## CaHgF4 in P4/nmm, 2 + 2 superlattice
LDA results
mean atomic volume: 13.1 A^3/atom